| compound | space group | case | functional | remark | ²⁹Si A-tensor principal component of least magnitude [MHz] | ²⁹Si A-tensor principal component of second-largest magnitude [MHz] | largest-magnitude principal component of A(²⁹Si) [MHz] |
|---|---|---|---|---|---|---|---|
| diamond cubic Si | Fd-3m | nearest-neighbor Se_Si–Cl_i pair, charge 0, spin 1/2, about Cs symmetry, nucleus: Si with 4 Si at 2.35 to 2.37 Å, 5.82 Å from the atom with the most spin, mean of 2 alike | HSE06 hybrid DFT | probably depends on the cell's size; sensitive to the k-mesh; the isotropic part lacks core polarization | -20.2 | -20.4 | -21.4 |